Computed values

According to a dielectric-dependent hybrid + SOC, the β-Al0.25In0.5Ga1.25O3/β-(InxGa1−x)2O3 (x = 0.125) interface on a (001) β-Al0.25In0.5Ga1.25O3 substrate has an E_c(β-In0.25Ga1.75O3) - E_c(β-Al0.25In0.5Ga1.25O3) of -0.0641 eV, a calculated E_g(β-Al0.25In0.5Ga1.25O3) of 4.53 eV and a calculated E_g(β-In0.25Ga1.75O3) of 4.58 eV.
At the HSE06 + SOC level, Al0.25Ga0.75As0.6875P0.3125/GaAs0.8125P0.1875 on GaAs(001) shows an E_c(GaAs0.8125P0.1875) - E_c(Al0.25Ga0.75As0.6875P0.3125) of -0.219 eV, an E_v(Al0.25Ga0.75As0.6875P0.3125) - E_v(GaAs0.8125P0.1875) of -0.177 eV, a calculated E_g(Al0.25Ga0.75As0.6875P0.3125) of 1.86 eV and a calculated E_g(GaAs0.8125P0.1875) of 1.46 eV.
According to r2SCAN+rVV10, fcc Pt (110) grown on fluorite-type PtIn2 (111) has a work of separation per unit area of 3.48 J m-2, a minimum atom–atom distance between film and substrate of 2.60 Å and a contact potential of 1.16 eV.
At the r2SCAN+rVV10 with HSE06 band edges level, Fm-3m CaTe(100) on F-43m InSb(110) shows an E_v(CaTe) - E_v(InSb) of -0.814 eV and an E_c(CaTe) - E_c(InSb) of 1.12 eV.
According to r2SCAN+rVV10 with HSE06 band edges, Pnma PbCl2(100) on Fd-3m Si(110), fit 4 has an E_v(PbCl2) - E_v(Si) of -2.59 eV and an E_c(PbCl2) - E_c(Si) of 0.551 eV.
According to r2SCAN+rVV10, cubic LaSe (100) grown on fcc Cu (111), fit 2 has a work of separation per unit area of 1.74 J m-2, a minimum atom–atom distance between film and substrate of 2.74 Å and a contact potential of -2.69 eV.
At the r2SCAN meta-GGA level, InGaTe3 in Cc, No. 9 shows a shear modulus of 14 GPa and a Young's modulus of 36 GPa.
According to r2SCAN+rVV10, an Ag (111)/X2 oxyorthosilicate-structured Y2SiO5 (−111) stack (remark: this method failed a lab check: a work of adhesion's change between two substrates) has an interface separation energy of 0.780 J m-2, a work of adhesion W_ad (at most 2γ_metal) of 0.780 J m-2 and a wetting angle of 112 deg.
At the r2SCAN+rVV10 with HSE06 band edges level, the hexagonal SrP (10-10)/tetragonal Sr2TiO4 (001) interface shows an E_v(SrP) - E_v(Sr2TiO4) of 2.96 eV and an E_c(SrP) - E_c(Sr2TiO4) of 0.561 eV.
At the r2SCAN+rVV10 level, cubic AgBr (100) grown on cubic GaAs (100) shows a work of separation per unit area of 0.792 J m-2, a minimum atom–atom distance between film and substrate of 2.65 Å and an interface dipole potential step ΔV of -0.591 eV.
At the HSE06 + SOC level, the In0.375Al0.25Ga0.375As/InxGa1−xAs (x = 0.375) interface on a (001) InP substrate shows an E_c(In0.375Ga0.625As) - E_c(In0.375Al0.25Ga0.375As) of -0.261 eV, an E_v(In0.375Al0.25Ga0.375As) - E_v(In0.375Ga0.625As) of -0.135 eV, a calculated E_g(In0.375Al0.25Ga0.375As) of 0.997 eV and a calculated E_g(In0.375Ga0.625As) of 0.602 eV.
According to r2SCAN+rVV10, TiSi2 (010) (Cmcm) grown on rhombohedral Bi2Se3 (0001) (remark: this method failed a lab check: work of separation) has a work of separation per unit area of 1.23 J m-2.
At the r2SCAN+rVV10 with HSE06 band edges level, a SnSe2/MoxW1−xTe2 (x = 0.5) van der Waals heterostructure (remark: unreliable, as it has next to no gap) shows an E_c(SnSe2) - E_c(Mo0.5W0.5Te2) of -1.08 eV.
At the r2SCAN meta-GGA level, Y2Ga7 in P-3m1 shows a mean atomic volume of 19 Å³ per atom.
At the r2SCAN+rVV10 with HSE06 band edges level, the cubic SrTiO3 (100)/hexagonal WSe2 (0001) interface shows an E_v(SrTiO3) - E_v(WSe2) of -1.66 eV and an E_c(SrTiO3) - E_c(WSe2) of 0.262 eV.
At the r2SCAN+rVV10 level, TiSi2 (001) (Fddd) grown on tetragonal PrSF (001) shows a minimum atom–atom distance between film and substrate of 2.45 Å and an interface dipole potential step ΔV of -0.846 eV.